First-principles data

ordered W0.25Mo0.75S2 (No. 25), rhenium at the molybdenum position (site 3 of 3), 1 out of 6
functional: PBE+D3(BJ)
length of lattice vector a: 3.146 angstrom
unit cell dimension b: 12.03 angstrom
c lattice constant: 5.450 angstrom
doped-site bond distance d_avg, averaged over the 6 nearest neighbours: 2.389 angstrom
relative change in mean atomic volume: -0.655 %

PtS2 (P-3m1), sheet, 2 layers
functional: DFT (LDA)
computed minimum direct energy gap: 1.122 eV

WMoAs2I2 (Pm), sheet, 2 layers
functional: PBE+D3(BJ)
average nearest-neighbor distance: 2.642 angstrom
vertical height h between the lowest and highest atoms: 23.25 angstrom
mean spacing of neighbouring layers: 12.88 angstrom

AlCd2Ca2As (No. 174), lead at the arsenic position (next to 3 Ca and 6 Cd), 1 out of 6
functional: DFT-PBEsol
density of states N(E) averaged over approximately E_F ± 0.4 eV: 0.274 states/eV per atom